Computed values

rev-vdW-DF2 run on reaction Hf(N(CH3)2)4* + H* → Hf(N(CH3)2)3* + HN(CH3)2* on Si-terminated HfSi(210) (axes b < c < a) (remark: this method missed its lab check; the saddle is only one stage's, and another may be higher; DFT didn't follow the whole path) finished: transition-state energy relative to the separately adsorbed reactants = 1.03 eV